Computed values

LAK with a full core hole on r2SCAN geometries run on underdense amorphous InGaZnO4 of density 5.53 g/cm³, O atom (of a hydroxyl; neighbours Ga at 1.92 Å (which has 4 O), Zn at 1.96 Å (4 O), Zn at 2.39 Å (5 O); H at 0.974 Å; 0.97 Å from the defect) at interstitial H (charge +1; as a hydroxyl; nearest metals Zn at 2.3 Å, Ga at 2.4 Å, Zn at 2.8 Å, Zn at 2.9 Å and Zn at 3.1 Å) (remark: such values missed their lab check; a learned potential made the glass) finished: shift in the O K-edge absorption threshold with respect to the same atom without the defect = 1.80 eV, defect-induced shift of the same atom's O K-edge absorption centroid = 0.64 eV
PBEsol run on hydroxylated m-HfO2(-111) (2.3 terminal OH and 2.3 μ-OH per nm²), band of the O-H stretch of hydrogen-bonded OH bonded to two Hf (the lower in wavenumber of 2 such; one mode per cell) at the reacting site after the step O-H* + HfI4 → O-HfI3* + HI, 1.3 nm² surface cell (remark: not checked against measurements; the product may have lower forms) finished: IR intensity per cell from the dynamic dipole normal to the surface = 38 km/mol
r2SCAN+rVV10 run on clean Si(001)-2×1, band of the antisymmetric C-H stretch of CH3 bonded to Si (2 modes per cell) at the reacting site after the step SiH3CH3(g) → SiH2CH3* + H* (at the two atoms of one dimer (bare Si and bare Si)), 2.4 nm² cell (remark: the product may have lower forms) finished: average length of the bonds undergoing the stretching vibration = 1.093 Å, Cartesian force constant of the bonded pair projected onto the bond axis = 30.4 eV/Å²
PBEsol ΔSCF on r2SCAN+rVV10 geometries run on dried amorphous SiO2, with strained, exposed Si and 1.4 free OH per nm², surface Si atom (bonded to 4 O, and to N of the adsorbate; 1.4 Å below the adsorbate-free surface's top heavy atom) beside intact adsorbed Hf(NEtMe)4, coverage 0.69 per nm² (remark: its lab check passed, but had no case like this; one small patch, and a learned potential made the glass; the surface is metastable, as it has a lower form; at best metastable, as a reacted form is lower) finished: Si 2p3/2 XPS peak position on a binding-energy scale zeroed at the adsorbate-free surface's vacuum level and calibrated with one measured line = 108.62 eV, Si 2p3/2 relative binding energy (substrate line set to zero) = 0.05 eV
harmonic transition-state theory on r2SCAN+rVV10//rev-vdW-DF2 run on reaction MoH2Cp2* + H* → MoH2(Cp)* + CpH* on Mo(110) (remark: the same calculation in rev-vdW-DF2 missed its lab check on barriers; the saddle is only one stage's, and another may be higher; DFT didn't follow the whole path) finished: log10 of the reverse rate constant in s⁻¹ at 300 °C, per site at unit coverages = 0.9
rev-vdW-DF2 run on Ir_Pt defect in a free-standing 1T-PtSe2 monolayer finished: ground-state charge for electron chemical potential at midgap = -1 e
PBEsol on r2SCAN geometries run on Ir in Fm-3m, No. 225, W_Ir at the (111) intrinsic stacking fault (remark: not checked against measurements) finished: E_seg at the site nearest the fault plane, negative for binding = -0.264 eV
rev-vdW-DF2 run on conversion of adsorbed RuOF4 and adsorbed silicon into adsorbed RuOF3 and adsorbed SiF on Ru(0001) (remark: this method puts whole depositions too far uphill) finished: energy of reaction with all species adsorbed separately = -1.67 eV
HSE06 run on beta-Si3N4 in P6_3/m, No. 176, O interstitial adjacent to Al replacing Si (O(i)–Al(Si)), most stable configuration of each charge state (remark: not checked against measurements) finished: relaxation volume in charge state 0 = 6.9 Å3
transition-state theory on ωB97M-V//r2SCAN+rVV10 run on (3 NH2 + 1 NH3) per 4 top Al atoms on AlN(0001), reaction Mo(CO)6 → Mo(CO)5* + CO, A = 1.00 nm², P = 10 Pa (remark: not checked against measurements; the polar slab has an unscreened field) finished: Ea,des of the gaseous product at 250 °C (Arrhenius) = 0.11 eV, log10 k in s⁻¹ for the product desorption step at 250 °C = 12.7
B3LYP-D4/C-PCM with no outer waters run on aqueous [Hf(C2O4)(OH)3(H2O)]⁻, distorted octahedral, singlet, ligand bound by 2 carboxyl O; ligand, in any protonation state: oxalate finished: O–H bond length of the H with the most positive partial charge = 0.971 Å, zero-point energy (ZPE) = 224.9 kJ mol⁻¹, coordination number of Hf = 6